DFT results

Calculations on the (100) surface plane of magnesium zirconium nitride (MgZr3N4) (I4/mmm) with r²SCAN (remark: on (100), O next to Zr, H to N and Zr) yield a dissociation barrier of adsorbed H2O (r2SCAN) of 0.12 eV and a H2O dissociation TS energy (r2SCAN) of -0.53 eV.

Calculations on the (10-10) surface plane of titanium indium nitride (Ti2InN) (P6_3/mmc) with r²SCAN (remark: on (10−10), next to Ti) yield a dissociation barrier of adsorbed H2O (r2SCAN) of 0.47 eV, a H2O dissociation TS energy (r2SCAN) of -0.34 eV and a dissociative chemisorption energy of H2O with fragments on neighbouring sites at the r²SCAN level of -1.67 eV.

With r²SCAN, we obtain for the (10-1) surface plane of nickel aluminum oxide (NiAlO2) (C2/m) (remark: on (10−1), O next to Al, H to Al and O) a dissociation barrier of adsorbed H2O (r2SCAN) of 0.34 eV and a H2O dissociation TS energy (r2SCAN) of -0.46 eV.

With r²SCAN, we obtain for the (0001) surface plane of tantalum gallium carbide (Ta3GaC2) (P6_3/mmc) (remark: on the Ta side of (0001), nearest to Ta) a dissociation barrier of adsorbed H2O (r2SCAN) of 0.30 eV and a H2O dissociation TS energy (r2SCAN) of -0.46 eV.

With r²SCAN, we obtain for the (110) surface plane of Li-Rh-Bi compound Li2RhBi (F-43m) (remark: on (110), O next to Li, H to Li and Rh) a dissociation barrier of adsorbed H2O (r2SCAN) of 0.92 eV and a H2O dissociation TS energy (r2SCAN) of -0.08 eV.

With r²SCAN, we obtain for the (111) surface plane of Ni-Pt compound NiPt (Fd-3m) (remark: on the Ni3Pt side of (111), O next to Ni, H to Pt) a dissociation barrier of adsorbed H2O (r2SCAN) of 0.40 eV, a H2O dissociation TS energy (r2SCAN) of -0.16 eV and a dissociative chemisorption energy of H2O with fragments on neighbouring sites at the r²SCAN level of -1.48 eV.

With r²SCAN, we obtain for the (0001) surface of TaNb2AuC2S (P-6m2) (remark: on the Au side of (0001), next to Au) a dissociation barrier of adsorbed H2O (r2SCAN) of 1.65 eV, an activation barrier Ea for dissociative adsorption of H2O(g) calculated with the r2SCAN functional of 1.38 eV, a dissociative chemisorption energy of H2O with fragments on neighbouring sites at the r²SCAN level of 0.90 eV and a H2O dissociation TS energy (r2SCAN) of 1.38 eV.

With r²SCAN, we obtain for the (0001) surface plane of lithium iron nickel boride (Li2Fe3Ni18B6) (R-3m) (remark: on the FeNi6 side of (0001), nearest to Ni) a dissociation barrier of adsorbed H2O (r2SCAN) of 0.38 eV and a H2O dissociation TS energy (r2SCAN) of -0.25 eV.

With r²SCAN, we obtain for the (201) surface plane of iron aluminum boride (FeAl2B2) (P4/mbm) (remark: on (201), O nearest to Al, H to B) a dissociation barrier of adsorbed H2O (r2SCAN) of 0.65 eV, an activation barrier Ea for dissociative adsorption of H2O(g) calculated with the r2SCAN functional of 0.21 eV and a H2O dissociation TS energy (r2SCAN) of 0.21 eV.

Calculations on the (001) surface plane of ordered W3Ge0.5Si0.5 (Pmma) with r²SCAN (remark: on (001), O next to Si, H to Ge) yield a dissociation barrier of adsorbed H2O (r2SCAN) of 0.38 eV, a H2O dissociation TS energy (r2SCAN) of 0 eV and a dissociative chemisorption energy of H2O with fragments on neighbouring sites at the r²SCAN level of -1.22 eV.

With r²SCAN, we obtain for the (010) surface plane of W-Ir compound WIr (Pnma) (remark: on (010), O next to W, H to Ir and W) a dissociation barrier of adsorbed H2O (r2SCAN) of 0.56 eV and a H2O dissociation TS energy (r2SCAN) of -0.29 eV.

Calculations on the (0001) surface plane of tantalum gold carbide (Ta6Au2C3) (R-3m) with r²SCAN (remark: on (0001), next to Au) yield a dissociation barrier of adsorbed H2O (r2SCAN) of 1.39 eV, an activation barrier Ea for dissociative adsorption of H2O(g) calculated with the r2SCAN functional of 1.09 eV, a dissociative chemisorption energy of H2O with fragments on neighbouring sites at the r²SCAN level of 0.52 eV and a H2O dissociation TS energy (r2SCAN) of 1.09 eV.

With r²SCAN, we obtain for the (001) surface of Hf15Pb6C10 (C2/m) (remark: on (001), next to Pb) a dissociation barrier of adsorbed H2O (r2SCAN) of 1.85 eV, an activation barrier Ea for dissociative adsorption of H2O(g) calculated with the r2SCAN functional of 1.75 eV, a dissociative chemisorption energy of H2O with fragments on neighbouring sites at the r²SCAN level of 1.41 eV and a H2O dissociation TS energy (r2SCAN) of 1.75 eV.

Calculations on the (0001) surface of Ta3Au2C2 (R-3m) with r²SCAN (remark: on (0001), next to Au) yield a dissociation barrier of adsorbed H2O (r2SCAN) of 1.53 eV, an activation barrier Ea for dissociative adsorption of H2O(g) calculated with the r2SCAN functional of 1.23 eV, a dissociative chemisorption energy of H2O with fragments on neighbouring sites at the r²SCAN level of 0.70 eV and a H2O dissociation TS energy (r2SCAN) of 1.23 eV.